Simulation summary

compound & space group & method & volume [Å³/atom] \\
\hline
Rb3NI & P-1 & r²SCAN+rVV10 & 53 \\